r2SCAN+rVV10 predicts that SnZnSrSe4 in Ama2, No. 40 has a NN Zn–Se separation of 2.39 angstrom, a NN Sn–Se separation of 2.49 angstrom and a NN Sr–Se separation of 3.21 angstrom. r2SCAN meta-GGA predicts that Rh3NiLa2Sb4 in P-4m2, No. 115 has a NN Rh–Sb separation of 2.61 angstrom, a NN Ni–Sb separation of 2.62 angstrom and a NN La–Ni separation of 3.38 angstrom. r2SCAN meta-GGA gives BaNi2Sb2 in P21/m a NN Ni–Sb separation of 2.57 angstrom and a NN Ba–Ni separation of 3.29 angstrom. r2SCAN meta-GGA predicts that Ba2SrTaO6 in P21/c has a NN Ta–O separation of 1.99 angstrom, a NN Sr–O separation of 2.44 angstrom and a NN Ba–O separation of 2.68 angstrom. r2SCAN meta-GGA predicts that IrHg2K2O6 in C2/m, No. 12 has a NN Ir–O separation of 1.86 angstrom, a NN Hg–O separation of 2.01 angstrom and a NN K–O separation of 2.69 angstrom. r2SCAN+rVV10 predicts that Bi3S4 in C2/m, No. 12 has a NN Bi–S separation of 2.74 angstrom. r2SCAN+rVV10 gives cubic potassium hexabromoiridate(IV) a NN Ir–Br separation of 2.47 angstrom and a NN K–Br separation of 3.60 angstrom. r2SCAN+U+rVV10 gives MoLiCs2Br6 in Fm-3m, No. 225 a NN Mo–Br separation of 2.62 angstrom, a NN Li–Br separation of 2.73 angstrom and a NN Cs–Br separation of 3.79 angstrom. r2SCAN+U gives V2MnSrNa2O8 in P2_1/c, No. 14 a NN V–O separation of 1.68 angstrom, a NN Mn–O separation of 2.09 angstrom, a NN Na–O separation of 2.27 angstrom and a NN Sr–O separation of 2.53 angstrom. r2SCAN meta-GGA predicts that SnPtNi2 in P4/mmm, No. 123 has a NN Ni–Pt separation of 2.68 angstrom and a NN Ni–Sn separation of 2.68 angstrom. r2SCAN meta-GGA gives AuPd3Ba2 in R-3m, No. 166 a NN Pd–Au separation of 2.84 angstrom and a NN Ba–Pd separation of 3.32 angstrom. r2SCAN meta-GGA gives MnFe2 in Immm a minimum Fe–Fe interatomic distance of 2.45 angstrom and a minimum Mn–Mn interatomic distance of 2.55 angstrom.